{"formula": "third transition state, F⁻(aq) cleavage of Ta-O in TaO(OH)2-OTaO(OH)2 (cluster model of Ta2O5)", "case": "6 further explicit waters, etchant at 1 mol/L, a path on which the metal first binds the new group; at this point: Ta-O breaks", "xc": "B3LYP-D4/C-PCM", "Ta-O distance (bond to the leaving group) [Å]": 3.477, "magnitude of the imaginary frequency [cm-1]": 42}
{"formula": "*RhCl(CO)2 → *Rh(CO)2 + *Cl on Rh(211) predosed with oxygen to 7.5 atoms nm⁻²", "case": "1.07 nm² cell", "xc": "RPBE//rev-vdW-DF2", "remark": "the barrier may be too high, as the path starts above the reactants' lowest state; the layer rearranges into a higher form than its reference, and a lower one may exist", "energy of the transition state relative to the gas-phase reactant [eV]": -0.80}
{"formula": "gaseous InH2(OiPr)", "case": "name: dihydrido(isopropoxo)indium", "xc": "binary-encounter-Bethe (BEB) theory on G0W0 levels//ωB97X-D3(BJ)", "remark": "not checked against measurements", "electron-impact ionization rate coefficient (Maxwellian electrons, kT = 2 eV) [m³/s]": 3.5e-16, "electron-impact ionization rate coefficient (Maxwellian electrons, kT = 3 eV) [m³/s]": 3e-15, "electron-impact ionization rate coefficient (Maxwellian electrons, kT = 5 eV) [m³/s]": 2e-14, "electron-impact ionization rate coefficient (Maxwellian electrons, kT = 10 eV) [m³/s]": 1.1e-13}
{"formula": "c-silicon", "case": "substitutional As paired with substitutional Te (As_Si–Te_Si), net spin 1 μB at charge +2 and 0 μB at charge +1", "xc": "DD-r²SCAN", "remark": "it has rearranged away from the named sites; the pair isn't bound at some charges; one vibration describes it poorly; such barriers missed their lab check, and real ones can be far lower", "classical capture barrier from the configuration-coordinate curves (hole capture at charge +1) [eV]": 0.07, "Marcus capture barrier (hole capture at charge +1) [eV]": 0.05}
{"formula": "a-ZrO2/a-Al2O3 stack", "case": "O atom (bonded to 3 Zr at 2.03 to 2.27 Å; 1.7 Å from the defect's centre; 2.6 Å into the amorphous ZrO2 from the interface) at an O vacancy (charge 0; 4.1 Å into the amorphous ZrO2 from the interface) in a stack", "xc": "r²SCAN ΔSCF on HSE06 geometries", "remark": "atoms' shifts narrowly missed their lab check; one small model of the interface; includes a wider rearrangement of the stack", "core-level O 1s binding-energy shift (relative to the same atom without the defect) [eV]": 0.00}
{"formula": "diamond (carbon)", "case": "substitutional N paired with substitutional Sn (N_C–Sn_C), charge 0, spin 1/2, about Cs symmetry, nucleus: N with 2 C at 1.41 Å and 1 Sn at 1.85 Å, part of the defect, 2.01 Å from the atom with the most spin", "xc": "PBEsol on HSE06 geometries", "isotropic ¹⁴N hyperfine coupling a [MHz]": 123, "axial ¹⁴N hyperfine coupling b (A∥ = a + 2b) [MHz]": 9.54, "quadrupole coupling eQVzz/h of ¹⁴N [MHz]": 3.68, "net spin on the atom (in its Voronoi cell) [electrons]": 0.191}
{"formula": "monoclinic zirconia", "case": "Al substitutional on Zr paired with a Cl substitutional on O (Al_Zr–Cl_O), charge +1, spin 1/2, on the O site with 3 Zr at a mean 2.09 Å, about C1 symmetry, nucleus: O with 4 Zr at 2.14 to 2.41 Å, 2.51 Å from the atom with the most spin", "xc": "r²SCAN on HSE06 geometries", "remark": "this charge is never the stable one", "quadrupole coupling eQVzz/h of ¹⁷O [MHz]": -1.00, "net spin on the atom (in its Voronoi cell) [electrons]": 0.032}
{"formula": "a-In–Ga–Zn–O with cation ratio In:Ga:Zn = 4:1:1", "case": "O atom (bonded to 1 In and 3 Ga at 1.85 to 2.54 Å), defect-free, quenched sample 7", "xc": "DFT-r2SCAN", "remark": "such values missed their lab check; a learned potential made the glass; the sign means little, as η is near 1", "quadrupole coupling C_Q of ¹⁷O [MHz]": -3.24, "field-gradient asymmetry η": 0.99}
{"formula": "sphalerite-type cadmium telluride", "case": "Te vacancy paired with interstitial H (V_Te–H_i), charge +1, atom: Cd with 1 H at 1.95 Å and 3 Te at 2.84 to 2.96 Å, 1.9 Å from the defect", "xc": "PBEsol ΔSCF on r²SCAN geometries", "remark": "such values missed their lab check, which had only other elements", "core-level Cd 3d binding-energy shift (relative to the perfect crystal) [eV]": 0.37}
{"formula": "amorphous Ga-Zn mixed oxide with a molar Ga-to-Zn ratio of 1:5", "case": "O atom (bonded to 1 Ga and 2 Zn at 1.82 to 2.05 Å), defect-free, quenched sample 5", "xc": "HSE06 on r²SCAN geometries", "remark": "such values missed their lab check; a learned potential made the glass", "quadrupole coupling C_Q of ¹⁷O [MHz]": 5.64}
{"formula": "amorphous SiO2 on amorphous InGaZnO4 (model 2)", "case": "Ga atom (bonded to 3 O at 1.82 to 1.89 Å and 1 N at 1.91 Å; bonded to the added N; 4.1 Å into the amorphous InGaZnO4 from the interface) at an O vacancy with added N (charge -1; 2.2 Å into the amorphous InGaZnO4 from the interface) in a stack", "xc": "PBEsol ΔSCF on HSE06 geometries", "remark": "atoms' shifts narrowly missed their lab check; one small model of the interface; includes a wider rearrangement of the stack", "core-level Ga 2p binding-energy shift (relative to the mean line inside the amorphous InGaZnO4 without the defect) [eV]": -0.43, "initial-state part of the Ga 2p shift (relative to the mean line inside the amorphous InGaZnO4 without the defect) [eV]": -0.24, "final-state (screening) part of the Ga 2p shift (relative to the mean line inside the amorphous InGaZnO4 without the defect) [eV]": -0.19}
{"formula": "clean In0.5Ga0.5As(110) surface", "case": "etch step *AsH + HBr(g) → Br (on 1 In) + *AsH-H (HBr splitting its H-Br bond; once the site has reacted with 1 HBr), 1.46 nm² cell", "xc": "HSE06-D3(BJ)//r²SCAN+rVV10", "remark": "not checked against measurements; the alloy is an ordered stand-in", "adsorption energy before reaction (negative if bound) [eV]": -0.76, "reaction energy (from the separated reactants to the product) [eV]": -0.61}
{"formula": "transition state of the gas-phase reaction Mo(CO)5 + Si(OH)3(Si(OH)3) → Mo(Si(OH)3)2(CO)5", "case": "singlet path; second reactant: a molecular model of an oxygen vacancy, which is an Si-Si bond; surface modeled: silica", "xc": "ωB97X-V", "Si-Si distance (breaking bond) [Å]": 2.45, "Si-Si Mayer bond order (breaking bond)": 0.69, "Mo-Si distance (shorter forming bond) [Å]": 3.17, "Mo-Si Mayer bond order (shorter forming bond)": 0.18, "Mo-Si distance (longer forming bond) [Å]": 3.20, "Mo-Si Mayer bond order (longer forming bond)": 0.16}
{"formula": "additional O atom in a-Ti47N33O20", "case": "in one cell, at the highest saddle of the easiest endless path, with nearby atoms Ti 1.93, Ti 2.00, Ti 2.08, Ti 2.15 Å away, without zero-point energy", "xc": "RPBE on rescaled r²SCAN geometries", "remark": "not checked against measurements; an unconverged hop may be higher; exchange with the host's own atoms wasn't searched, and may be easier; for H in metallic glasses such barriers are mostly above the measured ones; a learned potential made the glass", "activation energy of permeation (per atom, from triplet O2 gas) [eV]": -1.44}
{"formula": "bare Al(111)", "case": "C atom (bonded to 3 H and N; C-N 1.45 Å; one of 4 alike) of intact adsorbed Sn(NMe2)4, coverage 0.91 per nm²", "xc": "RPBE ΔSCF on r²SCAN+rVV10 geometries", "remark": "not checked against measurements; partly dissociated, with a bond stretched by over 18%; at best metastable, as a reacted form is lower; the hole is probably overscreened in this small cell; a charge-transfer final state, so the main line may lie higher", "core-level C 1s binding-energy shift (relative to C bonded to 3 H and N in gaseous Sn(NMe2)4, after adding the adsorbate-free surface's work function) [eV]": -1.19}
{"formula": "gas-phase reaction MoO2(NH2)Cl + NH3 → MoO2(NH2)2 + HCl", "xc": "ωB97M-V//ωB97X-D3(BJ)", "remark": "this method missed its lab check on transition metals' reaction enthalpies", "reaction enthalpy at 298 K [kJ/mol]": 58.1, "Gibbs energy of reaction at 100 °C and 1 bar [kJ/mol]": 60.4, "Gibbs energy of reaction at 200 °C and 1 bar [kJ/mol]": 60.6, "Gibbs energy of reaction at 300 °C and 1 bar [kJ/mol]": 60.6, "Gibbs energy of reaction at 400 °C and 1 bar [kJ/mol]": 60.4}
{"formula": "bare anatase TiO2(101)", "case": "surface Ti atom (bonded to 5 O, and to C of the adsorbate; 0.7 Å below the adsorbate-free surface's top heavy atom; one of 2 alike) beside intact adsorbed MgCp2, coverage 0.86 per nm²", "xc": "r²SCAN on r²SCAN+rVV10 geometries", "remark": "partly dissociated, with a bond stretched by over 18%", "Bader charge of Ti (ground state) [e]": 2.26, "range of the initial-state Ti 2p3/2 shifts over the like atoms (highest less lowest) [eV]": 0.07}
{"formula": "wurtzite beryllium oxide", "case": "O vacancy paired with interstitial H (V_O–H_i), charge +1, C3v symmetry", "xc": "RPBE at r²SCAN's lattice", "remark": "the H fills the vacancy", "mean distance from H to 3 Be neighbours (for the defect's H) [Å]": 1.763}
{"formula": "hydroxylated monoclinic HfO2(-111), with 2.3 terminal OH, 2.3 bridging OH and 2.3 H2O per nm²", "case": "surface Hf atom (bonded to 6 O, and to N of the adsorbate; 1.9 Å below the adsorbate-free surface's top heavy atom) beside reacted Sn(NMe2)4 (turned into C8H25N4Sn (with H from the slab, on Hf and O)), coverage 0.76 per nm²", "xc": "HSE06 ΔSCF on r²SCAN+rVV10 geometries", "remark": "its lab check passed, but had no case like this; its calibration, in a metal, may not carry over; other products may be lower; less sure for a transition metal in a compound", "core-level Hf 4f7/2 binding energy (from the vacuum level of the adsorbate-free surface, calibrated to one measured line) [eV]": 20.94}
{"formula": "bilayer of H-WSTe (S-W-Te from the bottom) in AbA CbC stacking", "case": "sites lettered from the bottom, anions in capitals", "xc": "rev-vdW-DF2", "remark": "not checked against measurements", "valence band maximum relative to the vacuum above [eV]": -3.418, "conduction band minimum relative to the vacuum above [eV]": -3.264}
{"formula": "Si-O scission by H3PO4(aq) in SiF3-OSn(OH)3 (Sn silicate cluster)", "case": "3 further explicit waters, etchant at 1 mol/L, associative path", "xc": "LC-ωPBE-D3(BJ)/SMD//B3LYP-D4", "remark": "this method missed its lab check; in ωB97M-V/SMD it lies below a neighboring minimum, so is no barrier from that side; includes the metal's uptake of water; the metal may hold too few waters; forms with a further bridge, which can be much lower, were left out", "Gibbs energy of the fourth transition state relative to the separated reactants (H transfer, 25 °C) [kJ/mol]": -45.5}
{"formula": "H-passivated Ge(111) surface with one H per top-layer Ge", "case": "ordered monolayer of the alkene C8H8 (Ge-H* + R-CH=CH2 → Ge-CH2CH2R*, R = phenyl)", "xc": "rev-vdW-DF2", "remark": "not checked against measurements; a small difference, which magnifies errors", "reaction energy per added molecule (on going from 3.61 to 4.81 per nm², negative if favourable) [eV]": -1.0}
{"formula": "(V_O + N) near the interface of amorphous SiO2 with overlying monoclinic HfO2(001)", "case": "1.5 Å into the monoclinic HfO2 from interface 1", "xc": "DFT-HSE06", "remark": "one site in one model", "net spin moment (charge state 0) [μB]": 1, "length of the N atom's shortest bond, to Hf (charge state 0) [Å]": 2.122, "intrinsic atomic orbital (IAO) charge of the N atom (charge state 0) [e]": -0.70, "largest Hirshfeld spin of one atom, on N (charge state 0) [μB]": 0.76}
{"formula": "single Cl atom on free-standing monolayer 1H-MoS2 with two S vacancies, one per face, as close together as possible", "xc": "RPBE-D3(0) on r²SCAN+rVV10 geometries", "remark": "barely checked against measurements", "binding energy (at its deepest site, against the free atom, positive if bound) [eV]": 3.27, "energy relative to ½ Cl2 (at its deepest site) [eV]": -1.97, "energy relative to an adatom on the pristine sheet (at its deepest site) [eV]": -2.41}